{"formula": "the transition state of the gas-phase reaction WCl5 + cyclo[OSiH2OSiH2] → W(OSiH2OSiH2Cl)Cl4", "case": "doublet path; second reactant: a molecular model of a siloxane ring of two Si; surface modeled: silica", "xc": "ωB97X-D3(BJ)", "W-Cl distance (breaking bond) [Å]": 2.50, "W-Cl Mayer bond order (breaking bond)": 0.53, "Si-O distance (breaking bond) [Å]": 1.94, "Si-O Mayer bond order (breaking bond)": 0.53, "W-O distance (forming bond) [Å]": 1.97, "W-O Mayer bond order (forming bond)": 0.66}